First-principles data

a bilayer of GaSe-type GaInS2 (S-In-Ga-S from the bottom) on SnSe2 with its upper layer shifted 7/12 of the cell's long diagonal from AbC CaaC stacking (sites lettered from the bottom, anions in capitals, strained to a common lattice, AbC AbbA is at 1/3) was studied in r2SCAN+rVV10 (remark: not checked against measurements), where its energy relative to AbC AbbA stacking equals 8.67 meV per unit cell, its vertical separation between the closest atomic planes of neighboring layers equals 3.202 Å and its electrostatic potential offset between vacuum plateaus (top minus bottom) equals 325.4 mV.
Within rev-vdW-DF2, a bilayer of GaSe-type GaInSe2 (Se-Ga-In-Se from the bottom) on SnSe2 in AbC CaaC stacking (sites lettered from the bottom, anions in capitals, strained to a common lattice) (remark: not checked against measurements; sensitive to the choice of valence shells) is found to have an energy relative to AbC AbbA stacking of 92.32 meV per unit cell and a vertical separation between the closest atomic planes of neighboring layers of 3.810 Å.